1. dicalcium magnesium disilicate (Ca2MgSi2O7) (space group P21/c, monoclinic): r2SCAN shifted to the HSE06 gap static index of refraction (electronic only) 1.65, high-frequency dielectric constant 2.73, refractive index n (λ = 589 nm) 1.67, Δn(λ → ∞) 0.010, birefringence Δn at 589 nm 0.010, Abbe no. 66 [experiment: Ca2MgSi2O7 (akermanite, P-421m): refractive index 1.65 (at 589 nm, single value); Ca2MgSi2O7 (åkermanite, P-421m): size of the birefringence 0.008 (at 589 nm, approximate value)]
2. Rb2PtBr3Cl (space group Amm2, orthorhombic): r2SCAN+rVV10 shifted to the HSE06 gap static index of refraction (electronic only) 1.78, high-frequency dielectric constant 3.16, refractive index n (λ = 589 nm) 1.82, Δn(λ → ∞) 0.203, birefringence Δn at 589 nm 0.231, Abbe no. 26
3. AlSiP (space group P3m1): r2SCAN shifted to the HSE06 gap static index of refraction (electronic only) 2.94, high-frequency dielectric constant 8.65, refractive index n (λ = 589 nm) 3.22, Δn(λ → ∞) 0.024, birefringence Δn at 589 nm 0.006, lowest photon energy with direct absorption coefficient α_dir ≥ 1 μm⁻¹ 2.69 eV
4. RbTl2WF6 (space group C2/m, monoclinic): r2SCAN+U shifted to the HSE06 gap static index of refraction (electronic only) 1.75, high-frequency dielectric constant 3.06, refractive index n (λ = 589 nm) 1.80, Δn(λ → ∞) 0.024, birefringence Δn at 589 nm 0.043, lowest photon energy with direct absorption coefficient α_dir ≥ 1 μm⁻¹ 2.88 eV
5. Hg2BrF2 (space group P-1, triclinic): r2SCAN+rVV10 shifted to the HSE06 gap static index of refraction (electronic only) 2.11, high-frequency dielectric constant 4.46, refractive index n (λ = 589 nm) 2.22, Δn(λ → ∞) 0.203, birefringence Δn at 589 nm 0.254, Abbe no. 13
6. C10H12O4 (space group P21): r2SCAN+rVV10 shifted to the HSE06 gap static index of refraction (electronic only) 1.60, high-frequency dielectric constant 2.56, refractive index n (λ = 589 nm) 1.61, Δn(λ → ∞) 0.083, birefringence Δn at 589 nm 0.087, Abbe no. 67
7. CdCoF6 (space group R-3, rhombohedral): r2SCAN+U shifted to the HSE06 gap static index of refraction (electronic only) 1.76, high-frequency dielectric constant 3.08, refractive index n (λ = 589 nm) 1.81, Δn(λ → ∞) 0.011, birefringence Δn at 589 nm 0.015, Abbe no. 19
8. BiMgF5 (space group C2/c, monoclinic): r2SCAN shifted to the HSE06 gap + spin-orbit coupling static index of refraction (electronic only) 1.60, high-frequency dielectric constant 2.56, refractive index n (λ = 589 nm) 1.62, Δn(λ → ∞) 0.008, birefringence Δn at 589 nm 0.009, Abbe no. 37
9. K3Ga3As4 (space group Pnna, orthorhombic): r2SCAN+rVV10 shifted to the HSE06 gap static index of refraction (electronic only) 2.87, high-frequency dielectric constant 8.24, refractive index n (λ = 589 nm) 3.39, Δn(λ → ∞) 0.308, birefringence Δn at 589 nm 0.420, lowest photon energy with direct absorption coefficient α_dir ≥ 1 μm⁻¹ 1.85 eV
10. RbScSnBr6 (space group P312): r2SCAN+rVV10 shifted to the HSE06 gap static index of refraction (electronic only) 1.93, high-frequency dielectric constant 3.74, refractive index n (λ = 589 nm) 2.02, Δn(λ → ∞) 0.098, birefringence Δn at 589 nm 0.139, Abbe no. 13
11. ScAlSe3 (space group Pnma): r2SCAN+rVV10 shifted to the HSE06 gap static index of refraction (electronic only) 2.46, high-frequency dielectric constant 6.04, refractive index n (λ = 589 nm) 2.65, Δn(λ → ∞) 0.099, birefringence Δn at 589 nm 0.160, lowest photon energy with direct absorption coefficient α_dir ≥ 1 μm⁻¹ 2.88 eV
12. KNa2FeH6 (space group P-1, triclinic): r2SCAN shifted to the HSE06 gap static index of refraction (electronic only) 1.71, high-frequency dielectric constant 2.93, refractive index n (λ = 589 nm) 1.74, Δn(λ → ∞) 0.015, birefringence Δn at 589 nm 0.016, Abbe no. 30
13. Tl2ZnCoF6 (space group Fm-3m, cubic): r2SCAN+U shifted to the HSE06 gap static index of refraction (electronic only) 1.82, high-frequency dielectric constant 3.31, refractive index n (λ = 589 nm) 1.85, Abbe no. 35, lowest photon energy with direct absorption coefficient α_dir ≥ 1 μm⁻¹ 5.11 eV, calculated absorption onset relative to the band gap 0.38 eV
14. NpCl2F2 (space group P-1): r2SCAN+rVV10 shifted to the HSE06 gap static index of refraction (electronic only) 1.78, high-frequency dielectric constant 3.16, refractive index n (λ = 589 nm) 1.81, Δn(λ → ∞) 0.275, birefringence Δn at 589 nm 0.309, Abbe no. 29
15. CsKC4N6 (space group C2/c, monoclinic): r2SCAN shifted to the HSE06 gap static index of refraction (electronic only) 1.65, high-frequency dielectric constant 2.73, refractive index n (λ = 589 nm) 1.68, Δn(λ → ∞) 0.259, birefringence Δn at 589 nm 0.280, Abbe no. 35
16. KSrHgSb (space group F-43m, cubic): r2SCAN shifted to the HSE06 gap + spin-orbit coupling static index of refraction (electronic only) 4.06, high-frequency dielectric constant 16.5, refractive index n (λ = 589 nm) 3.38, lowest photon energy with direct absorption coefficient α_dir ≥ 1 μm⁻¹ 0.93 eV, calculated absorption onset relative to the band gap 0.00 eV, lowest photon energy with direct absorption coefficient α_dir ≥ 10 μm⁻¹ 1.22 eV